First-principles data

Q: What does HSEsol give for a freestanding sheet of Hf2S4SeTe3Zr2 (remark: doubtful: the k-points may have missed a band edge, or a crossing of bands)?
A: The ionisation energy is 5.26 eV.

Q: What does DFT (LDA) give for GeO in P4/nmm?
A: The calculated minimum direct band gap is 1.654 eV.

Task: estimate the DFT (LDA) result for a (111) thin film of Mg2Si (t ≈ 15 Å, outermost Mg atoms replaced with Ca).
Answer: ionisation energy 0.91 eV

Task: estimate the RPBE result for N_O (site 5 of 6) in O4SiSn in P2 (8.33% N doping).
Answer: net μ_spin per cell 1 μ_B and largest local magnetic moment (spin contribution) 0.504 μ_B

Q: What does rVV10 give for neutral Vac_S (site 3 of 5) in S10Sn4Ta in P-3m1 (45 atoms per supercell)?
A: The density of electronic states g(E) within roughly 0.4 eV on either side of the Fermi level is 0.274 states/eV per atom.

Q: What does DFT (r2SCAN) give for Ta_Nb in HNb in I4/mmm (1 in every 16 substituted) (remark: doubtful: the cells may differ in a second way, such as a distortion that only some of them made, so their differences needn't come from the stated change)?
A: The unit cell dimension a is 3.234 angstrom, the c lattice constant is 3.858 angstrom, the doped-site bond distance d_avg, averaged over the 2 nearest neighbours is 1.927 angstrom and the ΔV_atom/V_atom is 0.276 %.

Task: estimate the DFT (r2SCAN) result for SiGeN2O in P21.
Answer: calculated minimum direct band gap 4.483 eV

Q: What does DFT (r2SCAN) give for the CoRh (100) surface in Pmmn (5.2 Å thick layer)?
A: The magnetic moment is 1.61 μB/atom.